Calculations on SrZnSiS4 [Ama2] with HSE yield a theoretical E_gap of 4.10 eV.